Simulation summary

Within PBEsol, BaNi2GeAs in C2/m is found to have a mean atomic volume of 19.6 Å^3/atom.